DFT results

When a rubidium auride(100) slab (Fm-3m) is calculated with r²SCAN+rVV10, the surface energy per unit area is 0.19 J/m².

We ran HSE on thionyl fluoride (Pmn21) and found that its computed electronic band gap is 6.70 eV.

We ran r²SCAN on Ti2O2N (C2/m) and found that its ρλ product is 19.1 10⁻¹⁶ Ω m², its ρλ along the best axis is 15.1 10⁻¹⁶ Ω m², its highest ρλ among the transport axes is 38.6 10⁻¹⁶ Ω m² and its spin polarization of the current (negative for minority spin) is 0.00 %.

We ran r²SCAN on Rh2Bi2O7 (Fd-3m) (remark: the magnetic order is undecided) and found that its maximum on-site magnetic moment is 0.07 μB, its net magnetization is 0.03 T, its modulus of the electron spin polarization P(EF) is 9 % and its E(lowest non-FM order) − E(FM) is 1 meV per magnetic atom.

When ordered GeSb0.5As1.5 (Pbam) is calculated with r²SCAN+rVV10 with the gap of HSE06, with independent particles, the extinction coefficient κ of the film at a wavelength of 365 nm is 2.51 and the Re(ñ) of the film at 365 nm is 4.01.

We ran r²SCAN on B2PS (P-3m1) and found that its crystallographic density Dx is 2.67 g/cc, its formation energy with respect to competing phases is 75 meV atom⁻¹ and its cohesion energy is 5.09 eV/atom.

We ran r²SCAN+rVV10 on the (10-1) surface of γ-S (P2/c) and found that its surface energy per unit area is 0.12 J/m².

We ran HSE on α-TiNBr (Pmmn) and found that its computed minimum vertical gap between the valence and conduction bands is 1.57 eV and its bandgap calculated with spin–orbit coupling (SOC) is 1.57 eV.

We ran r²SCAN on a NiMoTaB2(013) slab (Imm2) (spin-restricted) and found that its surface energy per unit area is 3.48 J/m².

We ran Meep, on r²SCAN+rVV10 on AgOs3B2 (P-6m2) and found that its contrast of the reticle's dense line/space pattern is 96.1 % and its mask-induced best-focus difference between two pitches is 6.0 nm.

We ran optB86b-vdW on InBa4O (Cmcm) (remark: the magnetic order is undecided) and found that its magnetic moment is 0.18 μB/atom.

We ran r²SCAN on a Cs2TiSnW2O16As2(11-2) slab (P1) and found that its surface energy per unit area is 0.43 J/m².

We ran r²SCAN on AuPt2Sr2 (Immm) and found that its r2SCAN logarithmically averaged phonon energy ħω_log is 7.8 meV and its twice the first moment of the Eliashberg function α²F(ω) is 25 meV².

When Ba2TaO4 (P4/mmm) is calculated with r²SCAN, the bulk modulus K is 132 GPa.

We ran r²SCAN on In2Cs2O3 (P21/c) and found that its enthalpy of formation is -1.42 eV/atom.

When CuLuO2 (P63/mmc) (temperature: 300) is calculated with Boltzmann equation in r²SCAN+U, the orientation-averaged phonon thermal conductivity at T = 300 K from r²SCAN+U Boltzmann transport calculations is 21.70 W/m-K, the smallest eigenvalue of the κ_lat tensor (r2SCAN+U, T = 300 K) is 20.6 W/m-K, the lattice thermal conductivity anisotropy κ_max/κ_min at 300 K (r2SCAN+U, BTE) is 1.16, the mean relative phonon linewidth at 300 K (BTE, r2SCAN+U) is 1.32 % and the wave-like tunneling fraction of the lattice thermal conductivity at 300 K from the Boltzmann transport equation with r2SCAN+U is 0.88 %.

We ran r²SCAN+rVV10 on Al2Ga (P4/nmm) and found that its computed electronic band gap is 0.00 eV.

When Pm3Pd20P7 (Fm-3m) is calculated with r²SCAN, the crystallographic density Dx is 9.70 g/cc, the formation energy with respect to competing phases is 160 meV atom⁻¹ and the density of states at the Fermi level is 0.36 per eV per atom.

We ran HSE on ordered PtTe0.5Se0.5 (P42212) and found that its enthalpy of formation is -0.41 eV/atom.

We ran HSE on Sc(OCN)(OH)2 (Ima2) and found that its enthalpy of formation is -1.55 eV/atom.

When nickel rhodite (Imma) is calculated with Meep, on r²SCAN+U with the gap of HSE06, the extinction ratio of the wire grid at 248 nm is 21.9 dB and the optical transmission through the wire-grid polarizer (WGP) at 248 nm is 50 %.

When arsenic monoselenide (P21/c) (carriers: electrons) is calculated with HSE, the minimum vertical separation between the two lowest conduction bands near the CBM (HSE06, up to 5 eV) is 0.71 eV and the limited conduction-band DOS effective mass from HSE06 is 0.67 m0.

When ReMoU3Pa (P3m1) is calculated with r²SCAN+rVV10, the G-modulus is 116 GPa and the E-modulus is 290 GPa.

When RuReNb2 (Fm-3m) is calculated with r²SCAN, the enthalpy of formation is -0.29 eV/atom.

We ran GGA-PBEsol on Ba2Ti6O (P-3m1) and found that its crystallographic density Dx is 5.06 g/cc, its formation energy with respect to competing phases is 653 meV atom⁻¹ and its density of states at the Fermi level is 1.55 per eV per atom.

When a Hf2Te3(2-1-16) slab (R-3) is calculated with r²SCAN+rVV10, the surface energy per unit area is 0.74 J/m².

When Sn19Zn4Sr3Ba (R3m) is calculated with r²SCAN+rVV10, the lattice thermal conductivity κa at 300 K from r2SCAN BTE calculations is 0.31 W/m-K, the BTE-calculated b-direction phonon thermal conductivity κph at 300 K in r2SCAN is 0.31 W/m-K, the lattice thermal conductivity along the c axis at 300 K (BTE, r2SCAN) is 0.30 W/m-K, the phonon mean free path at 50% cumulative lattice thermal conductivity at 300 K (BTE, r2SCAN) is 4.1 nm, the lattice contribution to the thermal conductivity at 300 K (directional average, single isotope per element, r2SCAN + BTE) is 0.30 W/m-K and the 4ph scattering rate Γ_4ph normalised by the total rate for heat-carrying modes at 300 K (BTE with r2SCAN force constants) is 27.0 %.

Experiment gives WO3 (P21/c) an electronic permittivity of 5 (300 K). When tungsten(VI) oxide (P31m) is calculated with r²SCAN, the high-frequency dielectric constant is 4.74, the lowest zone-centre optical mode frequency is 78 cm⁻¹ and the mean polar phonon frequency is 222 cm⁻¹.

We ran r²SCAN+U on TiZnCuO4 (Imma) and found that its magnetic moment is 0.00 μB/atom.

We ran r²SCAN, for one domain at 0 K on TiZrZn2N4 (Pmc21) and found that its abs(d33) is 18.4 pC/N.

When InAu3O6 (R-3m) (temperature: 300) is calculated with r²SCAN+rVV10, the lattice thermal conductivity along the c axis at 300 K (BTE, r2SCAN) is 1.79 W/m-K.

When bismuth(III) sulfide (R-3m) (carriers: holes, per-atom: 0.1) is calculated with r²SCAN, the superconducting critical temperature Tc at a hole concentration of 0.1 per atom in r2SCAN is 3.6 K, the anisotropic Tc at a doping of 0.1 holes per atom (r2SCAN) is 4.0 K, the r2SCAN λep at a hole doping of 0.1 h⁺/atom is 0.64 and the logarithmic average frequency of the Eliashberg function α²F(ω) from r2SCAN with 0.1 doped holes per atom is 12.6 meV.